DFT results

Within PBEsol+D3(BJ), Sn_{S} in chalcopyrite AgAlS2 (x_Sn = 25%) is found to have a calculated widest gap near the Fermi level of 0.431 eV and a calculated gap between filled and empty levels of 0.431 eV. In experiments on undoped AgAlS2 (chalcopyrite, I-42d), the band gap is 3.13 eV.
Se_{Ag} in AgNCO (space group P21/m, #11) (1 out of 8) was studied in LDA, where its calculated widest gap near the Fermi level equals 2.281 eV and its calculated gap between filled and empty levels equals 0.000 eV.
Within r2SCAN+D3(BJ), Ga_{Sn} (site 1 of 2) in Sn2PtS3Se3 (space group P3m1, #156) (x_Ga = 12.5%) (remark: doubtful: the moment doesn't fit the electron count, so bands are partly filled on this k-mesh) is found to have a calculated widest gap near the Fermi level of 0.278 eV and a calculated gap between filled and empty levels of 0.000 eV.
Neutral S_{Se} in CsAcSSe (space group R3m, #160) (supercell of 28 atoms) was studied in DD-RSH-CAM, where its calculated widest gap near the Fermi level equals 4.152 eV and its calculated gap between filled and empty levels equals 4.152 eV.
Within HSE06, Gd3InO6 (space group Cmc21, #36) is found to have a calculated widest gap near the Fermi level of 3.980 eV, a calculated gap between filled and empty levels of 3.980 eV and a largest spin moment on one atom of 6.941 μB.
Within r2SCAN+D3(BJ)-ATM, I_{Te} (site 1 of 3) in W2Mo2S5Te3 (space group Pm, #6) (1 out of 6) is found to have a calculated widest gap near the Fermi level of 0.514 eV and a calculated gap between filled and empty levels of 0.000 eV.
Within WC, K8BC7 (space group P2, #3) (two solute atoms far from each other) (remark: doubtful) is found to have a calculated widest gap near the Fermi level of 2.232 eV.
MgCu2SiS2Se2 (space group Fmm2, #42) was studied in HSE06, where its calculated widest gap near the Fermi level equals 2.435 eV and its calculated gap between filled and empty levels equals 2.435 eV.